PBEsol ΔSCF on r2SCAN+rVV10 geometries gives a surface W atom (bonded to 10 W, and to F of the adsorbate; level with the adsorbate-free surface's top heavy atom; one of 2 alike) beside reacted CF2 (split into CF (on W) and F (on W)) on adsorbate-free W (110) facet (surface coverage 0.88 nm⁻²) (remark: its lab check passed, but had no case like this; other products may be lower) a BE(W 4f7/2) relative to the Fermi edge with single-line experimental calibration of 31.38 eV and a ΔE$_B$(W 4f7/2) relative to the substrate line of -0.01 eV.